First-principles data

crystal  space group  system  method  result
Ga2Si2O7  P21/c  -  r2SCAN0  calculated lowest direct bandgap 7.23 eV; theoretical density 4.32 g/cc; formation energy with respect to competing phases 30 meV atom⁻¹
GeSb4Se4  No. 164  -  r2SCAN+D4  volume per atom 27.5 Å³/atom
Nb4O5  No. 65  -  r2SCAN+rVV10  enthalpy of formation -2.44 eV per atom
InAs2Te  No. 123  -  r2SCAN+rVV10  magnetization M 0.00 μB per atom
Y2CoSi2  No. 12  -  r2SCAN  enthalpy of formation -0.77 eV per atom
Sc2HfN3  No. 12  -  r2SCAN  enthalpy of formation -2.17 eV per atom
L12 Cu3Au  Pm-3m  -  r2SCAN  theoretical density 12.30 g/cc; formation energy with respect to competing phases -10 meV atom⁻¹; DOS at the Fermi level 0.26 per eV per atom
BaSm2FeTe5  I4/mcm  (112) surface  r2SCAN  γ_surf 0.40 J m⁻²